DFT results

SiGe (space group F-43m), recoiling Si atom, bonded to 4 Ge, 144-atom cell at 0 K, kicked about 3° off [-1-1-1], 68° from pointing at a bonded neighbour, on a line that passes 2.1 Å from the Ge atom 4.1 Å ahead, one trajectory after a recoil of 9.95 eV / r²SCAN molecular dynamics / potential energy increase ΔU with respect to the ideal lattice after 415.33 fs 7.93 eV